A Zn atom (neighbours O at 1.84, 1.86 and 1.87 Å; nearest metal Ga at 3.04 Å; 2.29 Å from the defect) at an O vacancy (charge +2; the missing O was bonded to 1 In and 3 Zn; nearest metals In at 2.2 Å, Zn at 2.3 Å, Zn at 2.4 Å, Zn at 2.5 Å and Ga at 3.6 Å) in a-InGaZnO4 (low density, 5.24 g/cc) was studied in LAK on r²SCAN geometries (remark: such values missed their lab check; a learned potential made the glass; includes a lasting rearrangement of the glass), where its quadrupole coupling C_Q of ⁶⁷Zn equals 58.5 MHz and its field-gradient asymmetry η equals 0.11.